Simulation summary

Formula, Symmetry, System, Method, Volume [Å³ per atom]
cubic perovskite caesium calcium chloride, Pm-3m, -, B3PW91, 33
H3LiMg, R3c, -, HISS, 9
Sr2Li2AsPO8, Amm2, -, MACE-MPA-0 (machine-learned potential), 14
AlGaN3Sc, Imm2, at p = 7.5 GPa, GGA-PBEsol, 9
CaCuMnGe2, I-4m2, -, r2SCAN meta-GGA, 18
Ag4BaLa, F-43m, -, r2SCAN meta-GGA, 25
RuIr2, Cmcm, -, GGA-PBEsol, 14
Pd4Se, P-421c, +2.4% axial strain in the [001] direction, OFR2, 16